Calculated properties

- SnMoSSe<sub>3</sub> (space group P3m1, #156): GGA-PBE electronic density of states near the Fermi level (within about 0.2 eV) 0.389 states/eV per atom
- ordered Mg<sub>0.75</sub>Zn<sub>0.25</sub>S (space group C2/m, #12), (010) plane strained biaxially by -2.4%: GGA-PBEsol mean atomic volume 16.4 Å³ per atom
- Ca<sub>2</sub>InVO<sub>5</sub> (space group Ima2, #46): r²SCAN maximum spin magnetic moment on a single atom 1.800 μB
- kieserite-type H2CoSeO5, (001)-plane biaxial strain: -3%: GGA-PBE a 6.874 Å, b lattice parameter 7.922 Å, lattice constant c 7.808 Å, density ρ 3.796 g/cc, mean nearest-neighbour distance 1.487 Å, shortest H–neighbor distance in the first coordination shell 1.004 Å
- WTeO<sub>6</sub> (space group R-3, #148), +3% (0001) biaxial strain, out-of-plane dimension fixed: GGA-PBE lowest zone-center optical phonon frequency (negative if imaginary) 116.9 cm-1, ⟨ε<sub>∞</sub>⟩ 5.996, polarization-averaged long-wavelength refractive index 2.449
- Ba3ZrTi2O9 (space group P4/mmm), -3.6% biaxial strain in the (001) plane: GGA-PBEsol a 3.913 Å, lattice constant c 12.37 Å, density ρ 6.511 g/cc, mean nearest-neighbour distance 2.126 Å, shortest Ti–neighbor distance in the first coordination shell 1.957 Å, longest Ti–neighbour distance in the first coordination sphere 2.014 Å
- ordered Sc<sub>0.8</sub>Ga<sub>0.2</sub>N (space group I4/mmm, #139): SevenNet-l3i5 (machine-learned potential) mean atomic volume 11.3 Å³ per atom
- beta-P<sub>4</sub>S<sub>5</sub>: r2SCAN+D3(BJ) (remark: doubtful) direction-averaged hole mass m<sub>h</sub> (harmonic mean) 1.554 mₑ